Simulation summary

Within r2SCAN, La2GeCN4F2 (C2/m, No. 12) (remark: doubtful: the cell and its end members may not have kept one structure) is found to have an alloy formation enthalpy from the Cmcm parent compounds LaCN2F and LaGeN2F of 37.53 meV atom⁻¹.